Simulation summary

(101) surface of α-cristobalite SiO2 with 4.9 NH2 groups per nm², band of the Si-N stretch of NH2 bonded to Si (mixed with the motion of the slab's own bonds; one mode per cell) at the reacting site after the step N-H* + Hf(NEtMe)4 → N-Hf(NEtMe)3* + HNEtMe, 1.6 nm² surface cell by PBEsol (remark: one of several forms of this termination; the product may have lower forms) => average interatomic distance in the bonds that stretch 1.696 Å
Si(100)-p(2×2) (clean, buckled dimers), band of the C-C stretch of CH3 bonded to C (one mode per cell) at the reacting site after the step Hf(NEtMe)4 → Hf(NEtMe)3* + NEtMe*, 1.2 nm² surface cell by rev-vdW-DF2 (remark: the product may have lower forms) => average interatomic distance in the bonds that stretch 1.525 Å